Formula & Space group & System & Functional & Remark & Result \\
\hline
MoN & Pnma, No. 62 & C at a vacancy trap on the Mo sublattice, C coordination: 1 N, host N off-site & r2SCAN & - & smallest ħω of the three localized C modes in a rigid host lattice 53 meV; ħω_2 of C in the frozen host (ω$_{1}$ ≤ ω$_{2}$ ≤ ω$_{3}$) 73 meV; highest of the three localised-mode energies of carbon (frozen host) 135 meV \\
Nb$_{2}$N & P$\bar{3}$1m, No. 162 & C$_{\mathrm{i}}$ defect, most stable site, C replaces N and kicks it off its lattice site, C bonded to 6 Nb, displaced N off-lattice & r2SCAN & - & smallest ħω of the three localized C modes in a rigid host lattice 76 meV; ħω_2 of C in the frozen host (ω$_{1}$ ≤ ω$_{2}$ ≤ ω$_{3}$) 78 meV; highest of the three localised-mode energies of carbon (frozen host) 80 meV \\
Ta$_{5}$N$_{6}$ & P6$_{3}$/mcm, No. 193 & migration of the C interstitial, C on the N site with that atom kicked out in the ground state, at the highest saddle point for 3D diffusion, where C has 3 N and 4 Ta neighbors & r2SCAN & the real crystal is probably full of vacancies, unlike this ideal one & lower local-mode energy ħω_⊥ of carbon transverse to the path (frozen host) 100 meV; ħω of C (stiffer of two modes perpendicular to the path, fixed host) 117 meV \\
V2N & P-31m & C migration by the interstitial mechanism, on the way C takes a site of N and pushes that atom out, at the highest saddle for diffusion along [001], C next to 6 V, host N displaced off the lattice sites & r2SCAN & - & smallest ħω of the three localized C modes in a rigid host lattice 80 meV; ħω_2 of C in the frozen host (ω$_{1}$ ≤ ω$_{2}$ ≤ ω$_{3}$) 84 meV; highest of the three localised-mode energies of carbon (frozen host) 88 meV \\